{"formula": "H-passivated Si0.5Ge0.5(100)-2×1 (one H on every dimer atom) after an uptake of 1.6 HF/nm²", "case": "recoil ejection of F from the surface, F bonded to 1 surface Si atom and 0.23 Å lower than the highest atom, initial velocity along the outward normal, 1.22 nm² supercell, T = 0 K", "xc": "r²SCAN molecular dynamics", "remark": "not checked against measurements", "outward kinetic energy left to the F once it has escaped (estimated after a recoil of 7.8 eV) [eV]": 0.11, "outward kinetic energy left to the F once it has escaped (estimated after a recoil of 9.096 eV) [eV]": 1.84}
{"formula": "initially bare Si(100), with buckled dimers (p(2×2)), then modified (added F: 5.1 per nm²)", "case": "recoil ejection of F from the surface, kick along the outward normal to the F atom, which has 1 F-Si bond to the surface and is outermost, 1.18 nm² cell at 0 K", "xc": "r²SCAN molecular dynamics", "remark": "not checked against measurements", "outward kinetic energy left to the F once it has escaped (estimated after a recoil of 6.887 eV) [eV]": 0.18, "outward kinetic energy left to the F once it has escaped (estimated after a recoil of 8.308 eV) [eV]": 1.90}
{"formula": "pristine Cu(111) after an uptake of 1.5 F atoms nm⁻²", "case": "recoil ejection of F from the surface, outermost surface F, 3-fold coordinated to Cu, kicked straight out along the normal, lateral cell area 0.66 nm², 0 K", "xc": "r²SCAN molecular dynamics", "remark": "not checked against measurements", "outward kinetic energy left to the F once it has escaped (estimated after a recoil of 6.109 eV) [eV]": 1.90}